Calculated properties

With DFT-LDA, we obtain for perovskite SrTiO3 ((001) film clamped to the lattice of SrVO3, space group I4cm, pseudocubic axes a ≤ b) (remark: not checked against measurements; omits the quantum motion that keeps real SrTiO3 non-polar) an avg. Ti polar shift ∥ a of 0.000 angstrom, an average polar displacement of Ti along b of 0.000 angstrom and an average c-axis polar displacement of titanium atoms of 0.079 angstrom.
With DFT-LDA, we obtain for rutile TiO2 with 1 Mg for Ti and 1 O vacancy in 8 formula units (lowest arrangement found, (110) film clamped to the lattice of SnO2, space group P1, the ideal rutile cell's axes a ≤ b) (remark: not checked against measurements; for one orientation of the dopants; undoped rutile TiO2 comes out much too soft; includes local shifts around the defects) an avg. Ti polar shift ∥ a of 0.083 angstrom, an average polar displacement of Ti along b of 0.093 angstrom and an average c-axis polar displacement of titanium atoms of 0.033 angstrom.
With DFT-LDA, we obtain for Hf-doped CaTiO₃ perovskite (3 Hf replacing Ti per 8 f.u.) (single SQS, zero stress, space group P1, pseudocubic axes with a ≤ b ≤ c) (remark: not checked against measurements; includes local shifts around the defects) an avg. Ti polar shift ∥ a of 0.040 angstrom, an average polar displacement of Ti along b of 0.022 angstrom and an average c-axis polar displacement of titanium atoms of 0.030 angstrom.
Calculations on Sn-doped rutile TiO₂ (1 Sn replacing Ti in 8 formula units) (pseudomorphic (101) film on SnO₂, P1 symmetry, referred to the ideal rutile axes) with DFT-LDA (remark: not checked against measurements; for one orientation of the dopants; undoped rutile TiO2 comes out much too soft; includes local shifts around the defects) yield an avg. Ti polar shift ∥ a of 0.022 angstrom, an average polar displacement of Ti along b of 0.024 angstrom and an average c-axis polar displacement of titanium atoms of 0.008 angstrom.
With DFT-LDA, we obtain for anatase TiO2 with 1 Ca for Ti and 1 O vacancy in 12 formula units (lowest arrangement found, stress-free, space group Cm, the ideal anatase cell's axes a ≤ b) (remark: not checked against measurements; includes local shifts around the defects) an avg. Ti polar shift ∥ a of 0.011 angstrom, an average polar displacement of Ti along b of 0.000 angstrom, an average c-axis polar displacement of titanium atoms of 0.009 angstrom and an ionic polarization calculated from formal charges of 2.0 μC/cm².
With GGA-PBEsol, we obtain for bismuth- and tantalum-doped TiO₂ anatase (1 Bi and 1 Ta in place of titanium in 8 formula units) (space group P1, fully optimized lattice, most stable atomic arrangement found, axes referred to ideal anatase with a ≤ b) (remark: not checked against measurements; includes local shifts around the defects) an avg. Ti polar shift ∥ a of 0.008 angstrom, an average polar displacement of Ti along b of 0.023 angstrom and an average c-axis polar displacement of titanium atoms of 0.069 angstrom.
Calculations on Sn-doped rutile TiO₂ (1 Sn replacing Ti in 8 formula units) ((110) film at +2% biaxial strain, space group Cm, the ideal rutile cell's axes a ≤ b) with r2SCAN+rVV10 (remark: not checked against measurements; undoped rutile TiO2 comes out much too soft; includes local shifts around the defects) yield an avg. Ti polar shift ∥ a of 0.024 angstrom, an average polar displacement of Ti along b of 0.024 angstrom and an average c-axis polar displacement of titanium atoms of 0.033 angstrom.
With r2SCAN+rVV10, we obtain for perovskite SrTiO₃:La,Al (4 La_Sr + 4 Al_Ti per 8 f.u.) (stress-free SQS, single configuration, sp. gr. Cc, pseudocubic c ≥ b ≥ a) (remark: not checked against measurements; omits the quantum motion that keeps real SrTiO3 non-polar; includes local shifts around the defects) an avg. Ti polar shift ∥ a of 0.008 angstrom, an average polar displacement of Ti along b of 0.017 angstrom, an average c-axis polar displacement of titanium atoms of 0.017 angstrom and an ionic polarization calculated from formal charges of 1.2 μC/cm².
Calculations on rutile TiO₂ with 4 F_O and 1 V_Ti per 16-f.u. cell (lowest-energy configuration found, relaxed to zero stress, space group P1, parent rutile axes with a ≤ b) with DFT-LDA (remark: not checked against measurements; undoped rutile TiO2 comes out much too soft; includes local shifts around the defects) yield an avg. Ti polar shift ∥ a of 0.011 angstrom, an average polar displacement of Ti along b of 0.030 angstrom and an average c-axis polar displacement of titanium atoms of 0.017 angstrom.
Calculations on a rutile TiO₂ supercell (8 formula units) with 1 Al substituting for Ti and 1 F for O (lowest-energy config. found, fully strained (101) epi film on SnO₂, SG P1, ideal rutile a, b, c axes) with GGA-PBEsol (remark: not checked against measurements; for one orientation of the dopants; undoped rutile TiO2 comes out much too soft; includes local shifts around the defects) yield an avg. Ti polar shift ∥ a of 0.115 angstrom, an average polar displacement of Ti along b of 0.005 angstrom and an average c-axis polar displacement of titanium atoms of 0.100 angstrom.
With DFT-LDA, we obtain for a (100) superlattice of rutile TiO2 and HfO2 (1 and 1 cation planes in turn, stress-free, space group Cmm2, the ideal rutile cell's axes) (remark: not checked against measurements; undoped rutile TiO2 comes out much too soft) an avg. Ti polar shift ∥ a of 0.000 angstrom, an average polar displacement of Ti along b of 0.000 angstrom and an average c-axis polar displacement of titanium atoms of 0.195 angstrom.
Calculations on a (110) superlattice of perovskite SrTiO3 and LaScO3 (1 and 1 cation planes in turn, stress-free, space group P21, pseudocubic axes a ≤ b) with GGA-PBEsol (remark: not checked against measurements; omits the quantum motion that keeps real SrTiO3 non-polar) yield an avg. Ti polar shift ∥ a of 0.000 angstrom, an average polar displacement of Ti along b of 0.000 angstrom and an average c-axis polar displacement of titanium atoms of 0.123 angstrom.
Calculations on SrTiO₃ (perovskite, 4 f.u.) with 1 Sc-for-Ti and 1 Nb-for-Ti substitutions (lowest-energy config. found, stress = 0, SG P1, pseudocubic a ≤ b ≤ c) with DFT-LDA (remark: not checked against measurements; functionals disagree on how polar it is; omits the quantum motion that keeps real SrTiO3 non-polar; includes local shifts around the defects) yield an avg. Ti polar shift ∥ a of 0.028 angstrom, an average polar displacement of Ti along b of 0.024 angstrom and an average c-axis polar displacement of titanium atoms of 0.002 angstrom.
Calculations on SrTiO₃ (perovskite, 8 f.u.) with 1 Y-for-Ti and 1 Ta-for-Ti substitutions (lowest-energy config. found, stress = 0, SG P1, pseudocubic a ≤ b ≤ c) with DFT-LDA (remark: not checked against measurements; omits the quantum motion that keeps real SrTiO3 non-polar; includes local shifts around the defects) yield an avg. Ti polar shift ∥ a of 0.065 angstrom, an average polar displacement of Ti along b of 0.072 angstrom and an average c-axis polar displacement of titanium atoms of 0.119 angstrom.
With r2SCAN+rVV10, we obtain for Hf-doped rutile TiO₂ (1 Hf replacing Ti in 8 formula units) ((110) film clamped to the lattice of IrO2, space group Imm2, the ideal rutile cell's axes a ≤ b) (remark: not checked against measurements; functionals give different space groups; for one orientation of the dopants; undoped rutile TiO2 comes out much too soft; includes local shifts around the defects) an avg. Ti polar shift ∥ a of 0.000 angstrom, an average polar displacement of Ti along b of 0.000 angstrom and an average c-axis polar displacement of titanium atoms of 0.136 angstrom.
With GGA-PBEsol, we obtain for Ge-doped rutile TiO₂ (1 Ge replacing Ti in 8 formula units) ((001)-oriented film under +2% biaxial strain, space group P1, axes of the ideal rutile cell with a ≤ b) (remark: not checked against measurements; functionals disagree on whether it's polar; undoped rutile TiO2 comes out much too soft; includes local shifts around the defects) an avg. Ti polar shift ∥ a of 0.010 angstrom, an average polar displacement of Ti along b of 0.011 angstrom and an average c-axis polar displacement of titanium atoms of 0.001 angstrom.